Simulation summary

Task: estimate the r2SCAN+rVV10 result for Rb3La3ZrTe8 (R-3m).
Answer: ΔE_hull 43 meV/atom, cohesive energy 4.31 eV per atom, crystal density 4.77 g/cc and formation energy with SOC -1.558 eV per atom